* AgPd7O12 in P2/m: r2SCAN net magnetization 0.03 Bohr magnetons per atom
* MgNiIr4Zn2 intermetallic in Pmn2_1: r2SCAN net magnetization 0.00 Bohr magnetons per atom